First-principles data

Within DFT (r2SCAN), PtRhMnHf (I-4m2) is found to have a principal component of the electric field gradient at the platinum site of -8.57 ×10²¹ V/m² and an asymmetry parameter η of the Pt EFG tensor of 0.00.
beta-gold monoselenide was studied in DFT (r2SCAN), where its principal component of the electric field gradient at the gold site equals -33.8 ×10²¹ V/m², its asymmetry parameter η of the Au EFG tensor equals 0.49, its magnitude of the Au quadrupole coupling constant equals 447 MHz and its highest nuclear quadrupole resonance frequency of gold equals 232 MHz.
PtIrMoV (Pmmm) was studied in DFT (r2SCAN), where its principal component of the electric field gradient at the platinum site equals 2.44 ×10²¹ V/m² and its asymmetry parameter η of the Pt EFG tensor equals 0.73.
IrY4TeSe2 (P2/m) was studied in r2SCAN+rVV10, where its principal component of the electric field gradient at the iridium site equals -5.60 ×10²¹ V/m², its asymmetry parameter η of the Ir EFG tensor equals 0.64, its magnitude of the Ir quadrupole coupling constant equals 110 MHz and its highest nuclear quadrupole resonance frequency of iridium equals 58.8 MHz.
Within DFT (r2SCAN), CuPt6La2B (R-3m) is found to have a principal component of the electric field gradient at the platinum site of -29.1 ×10²¹ V/m² and an asymmetry parameter η of the Pt EFG tensor of 0.38.
Within r2SCAN+rVV10, AuSn2Sb2 (Pbam) is found to have a principal component of the electric field gradient at the gold site of -6.02 ×10²¹ V/m², an asymmetry parameter η of the Au EFG tensor of 0.71, a magnitude of the Au quadrupole coupling constant of 79.6 MHz and a highest nuclear quadrupole resonance frequency of gold of 43.0 MHz.
Within r2SCAN+rVV10, OsAgNaBr6 (P-31c) is found to have a principal component of the electric field gradient at the osmium site of 29.7 ×10²¹ V/m², an asymmetry parameter η of the Os EFG tensor of 0.78, a magnitude of the Os quadrupole coupling constant of 617 MHz and a highest nuclear quadrupole resonance frequency of osmium of 339 MHz.
Within DFT (r2SCAN), IrMoHf2 (P4/mmm) is found to have a principal component of the electric field gradient at the hafnium site of -2.38 ×10²¹ V/m², an asymmetry parameter η of the Hf EFG tensor of 0.88 and a highest nuclear quadrupole resonance frequency of hafnium of 38.1 MHz.
AlGaIr2Fe2Ti2 (P-4m2) was studied in DFT (r2SCAN), where its principal component of the electric field gradient at the iridium site equals -1.31 ×10²¹ V/m², its asymmetry parameter η of the Ir EFG tensor equals 0.87, its magnitude of the Ir quadrupole coupling constant equals 25.8 MHz and its highest nuclear quadrupole resonance frequency of iridium equals 14.4 MHz.
Within DFT (r2SCAN), Mg8CuAu2 (Immm) is found to have a principal component of the electric field gradient at the gold site of -2.82 ×10²¹ V/m² and an asymmetry parameter η of the Au EFG tensor of 0.15.
AuCu2Pd6 (Fmmm) was studied in DFT (r2SCAN), where its principal component of the electric field gradient at the gold site equals 4.58 ×10²¹ V/m² and its asymmetry parameter η of the Au EFG tensor equals 0.78.
Within DFT (r2SCAN), La3Ir2Ge4 (C2/m) is found to have a principal component of the electric field gradient at the iridium site of 33.8 ×10²¹ V/m², an asymmetry parameter η of the Ir EFG tensor of 0.23, a magnitude of the Ir quadrupole coupling constant of 667 MHz and a highest nuclear quadrupole resonance frequency of iridium of 336 MHz.
Sn4AuSb2 (C2/m) was studied in r2SCAN+rVV10, where its principal component of the electric field gradient at the gold site equals -10.9 ×10²¹ V/m², its asymmetry parameter η of the Au EFG tensor equals 0.47, its magnitude of the Au quadrupole coupling constant equals 144 MHz and its highest nuclear quadrupole resonance frequency of gold equals 74.8 MHz.
GaAuMn2 (P4/mmm) was studied in DFT (r2SCAN), where its principal component of the electric field gradient at the gold site equals 2.84 ×10²¹ V/m² and its asymmetry parameter η of the Au EFG tensor equals 0.18.
Within DFT (r2SCAN), Pt6IrCo5 (Immm) is found to have a principal component of the electric field gradient at the iridium site of 5.61 ×10²¹ V/m², an asymmetry parameter η of the Ir EFG tensor of 0.49, a magnitude of the Ir quadrupole coupling constant of 111 MHz and a highest nuclear quadrupole resonance frequency of iridium of 57.5 MHz.
PtRh5Y6 (Cmmm) was studied in DFT (r2SCAN), where its principal component of the electric field gradient at the platinum site equals 0.64 ×10²¹ V/m² and its asymmetry parameter η of the Pt EFG tensor equals 0.62.